Q: What does r²SCAN give for MnCo3Sb12 (R-3)?
A: The plasma energy ħω_p is 1.66 eV, the Fermi velocity vF (rms) is 3.87 ×10⁵ m/s, the figure of merit ρ0λ is 75.4 ×10⁻¹⁶ Ω m², the ħω_p,min is 1.46 eV, the largest principal value of ωp is 1.75 eV and the best-axis ρλ is 68.8 ×10⁻¹⁶ Ω m².

Task: estimate the r²SCAN result for CaLaIn6 (P4/mmm).
Answer: plasma energy ħω_p 5.77 eV, Fermi velocity vF (rms) 8.28 ×10⁵ m/s, figure of merit ρ0λ 12.9 ×10⁻¹⁶ Ω m², ħω_p,min 5.63 eV, largest principal value of ωp 6.06 eV and best-axis ρλ 11.8 ×10⁻¹⁶ Ω m²

Q: What does r²SCAN give for Sr2Au2Ga3 (C2/m)?
A: The plasma energy ħω_p is 3.78 eV, the Fermi velocity vF (rms) is 6.45 ×10⁵ m/s, the figure of merit ρ0λ is 24.0 ×10⁻¹⁶ Ω m², the ħω_p,min is 2.18 eV, the largest principal value of ωp is 4.76 eV and the best-axis ρλ is 17.1 ×10⁻¹⁶ Ω m².

Q: What does r²SCAN give for BaPt2Al3 (C2/m)?
A: The plasma energy ħω_p is 3.56 eV, the Fermi velocity vF (rms) is 5.27 ×10⁵ m/s, the figure of merit ρ0λ is 22.0 ×10⁻¹⁶ Ω m², the ħω_p,min is 2.23 eV, the largest principal value of ωp is 4.87 eV and the best-axis ρλ is 12.3 ×10⁻¹⁶ Ω m².

Task: estimate the r2SCAN+U result for BaFe2IrO6(O2) (C2/m).
Answer: plasma energy ħω_p 0.63 eV, Fermi velocity vF (rms) 1.65 ×10⁵ m/s, figure of merit ρ0λ 226 ×10⁻¹⁶ Ω m², ħω_p,min 0.06 eV, largest principal value of ωp 0.81 eV and best-axis ρλ 140 ×10⁻¹⁶ Ω m²

Task: estimate the r²SCAN result for La2Au3Ga4Al (P-4m2).
Answer: plasma energy ħω_p 4.68 eV, Fermi velocity vF (rms) 6.99 ×10⁵ m/s, figure of merit ρ0λ 16.7 ×10⁻¹⁶ Ω m², ħω_p,min 3.42 eV, largest principal value of ωp 5.19 eV and best-axis ρλ 13.6 ×10⁻¹⁶ Ω m²

Q: What does r²SCAN give for Mg6RhPt2 (P-3m1)?
A: The plasma energy ħω_p is 5.11 eV, the Fermi velocity vF (rms) is 6.19 ×10⁵ m/s, the figure of merit ρ0λ is 13.5 ×10⁻¹⁶ Ω m², the ħω_p,min is 4.86 eV, the largest principal value of ωp is 5.24 eV and the best-axis ρλ is 13.3 ×10⁻¹⁶ Ω m².

Task: estimate the r²SCAN result for CrFeRu2 (P4/mmm).
Answer: plasma energy ħω_p 6.39 eV, Fermi velocity vF (rms) 4.67 ×10⁵ m/s, figure of merit ρ0λ 6.16 ×10⁻¹⁶ Ω m², ħω_p,min 5.94 eV, largest principal value of ωp 6.61 eV and best-axis ρλ 5.77 ×10⁻¹⁶ Ω m²